Simulation summary

Ag2 Mg1 Sn1 Te4 in No. 82
functional: r²SCAN+rVV10
net spin moment: 0.00 μB per atom